DFT results

1. CaMgSi (F-43m): PBEsol+D3 ΔEf -0.38 eV per atom
2. Cu2Ga2Se3S (C2): HSE ΔEf -0.66 eV per atom